Calculated properties

formula  symmetry  method  remark  formation energy referenced to the Cm phases of Pb$_4$Cd$_3$S$_3$Se$_4$ and Pb$_4$Cd$_3$Te$_3$Se$_4$ [meV/atom]
Pb$_4$Cd$_3$Te$_2$SSe$_4$  Cm, No. 8  DFT-PBEsol  doubtful: the cell and its end members may not have kept one structure  6.640